DFT results

Within r2SCAN+rVV10, a C atom (in C8H18MoN2; bonded to N and 3 C; C-N 1.44 Å, C-C 1.53 Å) of the adsorbed product of the step O-H* + O-Mo(NtBu)2(NMe2)* → (O)2Mo(NtBu)2* + HNMe2 (earlier: Mo(NtBu)2(NMe2)2 binds at O-H and loses NMe2 as HNMe2) on a-SiO₂ (4.1 OH/nm²) (adsorbed at an areal density of 0.69/nm²) (remark: one small patch, and a learned potential made the glass; the surface is metastable, as it has a lower form; the product may have lower forms) is found to have a vertical position with respect to the top non-H surface atom prior to adsorption of 3.1 Å.
Within r2SCAN+rVV10, free-standing rs-MgO(110) (bulk space group Fm-3m, thickness of 12 cation layers) (before adsorption) (remark: not checked against measurements) is found to have a surface stress along the 2.96 Å cell edge (tensile positive) of -4.77 N/m, a surface stress ⊥ 2.96 Å cell edge (+ tensile, − compressive) of 6.93 N/m and a magnitude of the surface shear stress along the 2.96 Å cell edge of 0.00 N/m.
Within HSE06 on r2SCAN geometries, an O atom (bonded to 2 In and 1 Ga; 2.94 Å from the defect) at interstitial H (charge +1; as a hydroxyl; nearest metals Ga at 2.3 Å, Ga at 2.5 Å, In at 3.2 Å, Ga at 3.4 Å and In at 3.5 Å) in non-crystalline InGaZnO₄ formed by cooling at 270 kelvin per picosecond (remark: such values missed their lab check; a learned potential made the glass; includes a lasting rearrangement of the glass) is found to have a ¹⁷O QCC (C_Q) of 5.00 MHz.
the gas-phase dissociative ionization e⁻ + GeCl2(NEt2) → GeCl(NEt2) + Cl⁺ + 2 e⁻ was studied in ωB97M-V//ωB97X-D3(BJ) (remark: not checked against measurements), where its minimum energy thermochemically required for the reaction at 0 K equals 14.94 eV.
a freestanding (001)-oriented rutile GeO₂ (P42/mnm) film 3 cation layers thick (clean surface, symmetry-constrained) was studied in r2SCAN+rVV10 (remark: not checked against measurements; keeps its phase only while its symmetry is held), where its mean bond length of surface oxygen with 2 cation neighbours equals 1.93 Å and its average Bader charge on surface O atoms bonded to 2 cations equals -1.14 e.
Within RPBE ΔSCF on r2SCAN+rVV10 geometries, an N atom (bonded to 2 C and Hf; one of 4 alike) of gaseous tetrakis(diethylamido)hafnium (Hf(NEt2)4) (isolated molecule) (remark: its lab check passed, but lacked some of these elements) is found to have an EB(N 1s) (E_vac = 0, calibrated to one experimental line) of 402.45 eV and a N 1s CLS relative to N coordinated to 3 H in an isolated NH₃ molecule of -3.07 eV.
A Ru atom (in C12H13Ru; bonded to 7 C, and to 2 Al and Ru of the surface) of reacted (benzene)(1,3-cyclohexadiene)ruthenium (split into C12H13Ru (on Al and Ru) and H (on Ru)) on bare RuAl(110) (coverage 1.00 per nm²) was studied in r2SCAN ΔSCF on r2SCAN+rVV10 geometries (remark: its lab check passed, but had no case like this; its calibration, in a metal, may not carry over; other products may be lower; less sure for a transition metal in a compound), where its Ru 3d5/2 core-electron binding energy (CEBE) from EF on a scale anchored to one measured line equals 279.84 eV.
Within GGA-PBEsol, P42/nmc tetragonal ZrO₂, Al on 18.8% of cation sites, compensating O vacancies on 4.69% of O sites (fully relaxed, single Zr₂₆Al₆O₆₁ SQS) (remark: the same calculation in r2SCAN+rVV10 missed its lab check; the polar phase is strongly distorted; the tetragonal cell is distorted, and is tetragonal only on average) is found to have a ΔE relative to the polar Pca2_1 phase of -81.5 meV per formula unit.
the reaction C2H6* → 2 CH3* on Si-terminated hexagonal MoSi2(10-11) was studied in harmonic transition-state theory on RPBE//rev-vdW-DF2 (remark: only an estimate, as no saddle converged), where its log10 of the reverse rate coefficient in s⁻¹ per surface site at 300 °C, for unit coverages of the reacting species equals -10.3 and its log10 of the reactive sticking coefficient at 300 °C equals -23.5.
The T2 (I3) stacking fault on (0001) in indium(III) nitride (No. 186) (periodic images 52 Å apart) was studied in r2SCAN meta-GGA (remark: not checked against measurements), where its theoretical narrowing of the energy gap Eg equals 0.055 eV, its ΔEv relative to the perfect crystal equals 0.035 eV and its conduction band offset relative to the perfect crystal (positive upward) equals -0.020 eV.
Within r2SCAN ΔSCF, interstitial W in zinc-blende SiGe (F-43m) (an ordered alloy, charge 0, atom: Si with 4 Ge at 2.39 to 2.45 Å and 1 W at 2.45 Å, 2.5 Å from the defect) (remark: such values missed their lab check; one k-point can split like atoms by about 0.3 eV; the frozen core may make Si's shifts 10 to 20% too large) is found to have a Si 2p core-level shift relative to the perfect crystal of 0.17 eV, a Si 2p BE shift due to initial-state effects, relative to the perfect lattice of 0.21 eV and a final-state relaxation contribution to the Si 2p BE shift from the perfect-lattice value of -0.04 eV.
One Xe atom in a-SiN:H with 20 at.% H (Si₄₄N₆₂H₂₆ model) (at the migration bottleneck of one glass model, inside a ring with 6 Si, 5 N and 1 H members, centred 0.79 Å from the nearest atom before gas insertion, tightest contact 2.36 Å from guest Xe to host H) was studied in r2SCAN+rVV10 (remark: the glass is a bond-switching model; bonds of the glass change), where its jump length across the barrier equals 7.4 Å, its largest net atomic displacement in the glass network on barrier crossing equals 1.7 Å, its diffusion barrier of that individual hop from its less stable site, with coarser settings equals 2.41 eV and its diffusion barrier of that individual hop from its more stable site, with coarser settings equals 5.40 eV.
Within optB88-vdW//rev-vdW-DF2, CCHCHCHCHC adsorbed on the (110) facet of Mo₃Si with Si as the terminating layer (remark: the same calculation in rev-vdW-DF2 missed its lab check) is found to have a formation energy (reference species: CH₄(g), H₂(g)) of 7.06 eV.
Within rev-vdW-DF2, Mo(CH3C(CH2)(CH3)N)((CH3)3CN) adsorbed on Mo(321) is found to have a q_ads (Bader) of -1.71 e, an adsorption-induced work function change at a coverage of one adsorbate per 1.67 nm² of -0.65 eV and a maximum harmonic vibrational wavenumber of the adsorbate of 3011 cm⁻¹.
Phosphorus at an interstitial site (Pᵢ) in ferroelectric LN (Δμi = 0 for all elements, relative to the elemental phases) was studied in r2SCAN with HSE06 band edges (remark: a lower state may be missing; an unsure finite-size correction; not checked against measurements), where its formation energy with the Fermi level at midgap equals -3.07 eV and its q minimizing the formation energy E_f(q) at EF = Eg/2 above the VBM equals 5 e.
Within r2SCAN + SOC, Mn5Si3-type Zr₅Si₃ (No. 193) (structure optimized with r2SCAN) is found to have a ballistic-limit conductance per cross-sectional area, current crossing the (0001) plane of 0.337 ×10¹⁵ S/m², a ballistic-limit conductance per cross-sectional area, current crossing the (101̄0) plane of 0.233 ×10¹⁵ S/m², a ballistic-limit conductance per cross-sectional area, current crossing the (112̄0) plane of 0.234 ×10¹⁵ S/m² and a ballistic-limit conductance per cross-sectional area, current crossing the (101̄1) plane of 0.319 ×10¹⁵ S/m².
Within r2SCAN meta-GGA, an interstitial H atom in a stack of orthorhombic Hf₀.₅Zr₀.₅O₂ sandwiched between W(001) electrodes (1.4 Å from the outermost atomic plane of the electrode at interface 1, 7.5×10¹³ cm⁻²) (remark: one site in one model; only its sign was checked against measurements) is found to have a ΔΦe, positive for increasing effective work function of 0.00 eV.
Within r2SCAN+rVV10, the reaction Cl* + H* → HCl(g) (recombinative desorption) at the two atoms of one dimer (Si-Cl and Si-H) on otherwise uncovered Si(001)-2×1 surface, one Sb atom buried just below the reacting site (in-plane supercell area 2.36 nm²) (remark: this method missed its lab check on barriers; a lower path may exist; no saddle was found) is found to have an activation barrier of 2.96 eV.
Within r2SCAN+rVV10, wurtzite-type Al₀.₇₅Sc₀.₂₅N with lanthanum substituted on 2.08% of the cation sites (fully relaxed, single Al₃₅Sc₁₂LaN₄₈ SQS) is found to have a basal-plane static dielectric constant at fixed strain of 9.51 and a static dielectric constant along c at fixed strain of 12.56.
Within r2SCAN + one-dimensional multiphonon theory with HSE06 coupling, Hf on Al's site in alpha-Al2O3 (R-3c) (net spin 0 μB at charge +1 and 1 μB at charge 0) (remark: from an extrapolated curve; such values missed their lab check badly, and real capture can be far faster) is found to have a direct MPE electron capture cross section at 300 K (initial charge +1) of 7.2e-14 cm².
The reaction HfCl4 → HfCl3* + Cl* at a full inhibitor layer of (dimethylamino)trimethylsilane (bound by SiMe3(NMe2) → SiC3H9* + C2H6N*; 1.3 per nm²) on bare C54-TiSi2(001) (1.57 nm² cell) was studied in rev-vdW-DF2//r2SCAN+rVV10 (remark: not checked against measurements; the inhibitors move aside, over an unknown barrier; the slab has a lower form), where its ΔE, separated reactants → adsorbed products equals -2.34 eV.
A Ga atom (neighbours O at 1.80, 1.84, 1.99 and 2.05 Å; H at 1.68 Å; nearest metal Ga at 2.79 Å; 1.68 Å from the defect) at an O vacancy holding one H (charge -1; as H on metal; the missing O was bonded to 4 Ga; nearest metals Ga at 1.7 Å, Ga at 2.0 Å, Ga at 2.2 Å, Ga at 2.2 Å and Ga at 3.3 Å) in amorphous oxide of In and Ga in the atomic ratio 1:2 was studied in r2SCAN ΔSCF (remark: not checked against measurements; a learned potential made the glass; it may ionize in a larger cell; metals trap two of the electrons, and in HSE06 such forms are almost never as stable as charge +1; without the cell's charged background, about 0.2 eV higher per unit of positive charge), where its Ga 2p chemical shift in binding energy, referenced to the average of all Ga sites in the defect-free film equals 0.12 eV.
Within PBEsol on HSE06 geometries, the model's 3 O atoms bonded to two Hf and one Ga in the amorphous HfO2 in a stack of amorphous HfO2 on amorphous InGa3Zn2O8 (remark: atoms' shifts narrowly missed their lab check; one small model of the interface; includes this model's interface dipole) is found to have a mean initial-state O 1s BE shift vs. the mean line inside the a-InGa₃Zn₂O₈ of -0.32 eV, a lowest value of the initial-state O 1s core-level shift (CLS) with the mean line inside the a-InGa₃Zn₂O₈ layer taken as zero of -0.50 eV and a maximum O 1s binding-energy shift in the initial-state approximation, referenced to the mean in the amorphous InGa₃Zn₂O₈ interior of -0.14 eV.
A surface Co atom (bonded to H and 9 Co, and to Si of the adsorbate; 0.1 Å above the adsorbate-free surface's top heavy atom; one of 3 alike) beside reacted SiH3(NiPr2) (split into C6H15NSi (on Co) and 2 × H (on Co)) on pristine Co(0001) (adsorbed at an areal density of 1.19/nm²) was studied in PBEsol ΔSCF on r2SCAN+rVV10 geometries (remark: its lab check passed, but had no case like this; its calibration, in a metal, may not carry over; other products may be lower; about the mean of a spin-split line), where its Co 2p3/2 core-electron binding energy (CEBE) from EF on a scale anchored to one measured line equals 778.32 eV.
the reaction Hhfac* → hfac* + H* on Ir(211) (Hhfac: hexafluoroacetylacetone (enol), hfac: hexafluoroacetylacetonate) was studied in r2SCAN+rVV10//rev-vdW-DF2 (remark: the same calculation in rev-vdW-DF2 missed its lab check), where its transition-state energy relative to the adsorbed reactant equals 0.86 eV and its ETS − E(gas-phase reactant) equals -2.19 eV.
Within RPBE on rescaled rev-vdW-DF2 geometries, Ru in place of one N atom in the top plane of the TiN(100) surface (off-site relaxation of Ru) (remark: the same calculation in rev-vdW-DF2 missed its lab check on pure metals) is found to have a substitution energy (Ru taken from solid Ru, N returned to gaseous NH3 minus 3/2 H2) of 2.67 eV and an energy of segregation from the corresponding site 4.3 Å deep to this site (negative if favorable) of -4.03 eV.
Within r2SCAN meta-GGA, Sc₄BCl₆ (No. 55) (r2SCAN-optimized geometry with lattice parameters c < a < b) is found to have a (ρ₀λ)_a, constant mean free path of 233 ×10⁻¹⁶ Ω m², a b-axis ρ₀λ figure of merit in the constant-mean-free-path approximation of 219 ×10⁻¹⁶ Ω m², a (ρ₀λ)_c, constant mean free path of 21.1 ×10⁻¹⁶ Ω m² and a ρλ product (constant mean free path, from the direction-averaged conductivity) of 53.3 ×10⁻¹⁶ Ω m².
The band of the bend of NH bonded to three Al (2 modes per cell) at the reacting site after the step N2H4(g) → N2H3* + H* (at two bonded surface atoms (bare Al and bare N)) on clean AlN(10-10) (1.2 nm² cell) was studied in r2SCAN+rVV10 (remark: the product may have lower forms), where its harmonic wavenumber of the lowest mode in the band equals 876 cm⁻¹, its ν̃_harm of the band's highest-wavenumber component equals 901 cm⁻¹, its ω_harm for an E-field along the surface normal equals 899 cm⁻¹ and its IR frequency in the harmonic approximation, with the E-field along the surface equals 887 cm⁻¹.
annealed hcp Ru(0001) surface with 7.9 randomly deposited H atoms per nm² (2-sample average, 101 Å² lateral cell) was studied in r2SCAN + Boltzmann transport (remark: this method missed its lab check), where its surface diffuseness 1 − p (0 = fully specular) equals 0.269 and its excess resistivity × film thickness per surface, thick-film limit equals 1.92 μΩ cm nm.
a rearranged configuration of a-Si₃N₄ with surface NH₂ and NH after HCl adsorption at 0.9 molecules/nm² (1.16 nm² slab cell) was studied in r2SCAN+rVV10 (remark: a rebuilt layer, which a real surface needn't reach; one patch of a glass that a learned potential made), where its nbb,broken per simulation cell equals 5.
Within r2SCAN meta-GGA, NbRh3 (Pm-3m) (remark: not checked against measurements) is found to have a spin-summed Fermi surface area of 32.4 Å⁻², a vF (Fermi-surface average) of 6.41 ×10⁵ m/s and an electronic density of states at the Fermi energy, N(EF) of 0.501 states/(eV atom).
A surface Hf atom (bonded to 3 O and 3 F, and to N of the adsorbate; 2.2 Å below the adsorbate-free surface's top heavy atom) beside intact adsorbed aniline on monoclinic HfO₂ (1̄11) surface after fluorination (18.3 × 10¹⁴ F atoms/cm²) (adsorbed at an areal density of 0.76/nm²) was studied in HSE06 ΔSCF on r2SCAN+rVV10 geometries (remark: its lab check passed, but had no case like this; the surface is metastable, as it has a lower form; its calibration, in a metal, may not carry over; a bond of the surface opens; less sure, as electrons probably drifted into a level that the hole pulls down; less sure for a transition metal in a compound), where its Hf 4f7/2 core ionization energy (relative to the vacuum level of the surface with no adsorbate, calibrated using one experimental peak) equals 24.56 eV.